First-principles data

TaZn$_{7}$ (Fm$\bar{3}$m), Al at the Zn position (Al$_{\mathrm{Zn}}$) (next to 12 Zn), 1-in-28 replacement
functional: HSE06
remark: doubtful
DOS within ~0.4 eV of E$_{F}$: 0.252 states/eV per atom

TiCu$_{2}$Al (Fm$\bar{3}$m), Si at the Al position (Si$_{\mathrm{Al}}$), 1-in-8 replacement
functional: r2SCAN+SOC
DOS within ~0.4 eV of E$_{F}$: 0.434 states/eV per atom

Ag9In2Bi (P4/mmm), neutral Ag vacancy (site 2 of 4), 24-atom cell
functional: PBEsol
DOS within ~0.4 eV of E$_{F}$: 0.304 states/eV per atom

NbMoS$_{2}$Se$_{2}$ (Imm2)
functional: SG4
DOS within ~0.4 eV of E$_{F}$: 0.379 states/eV per atom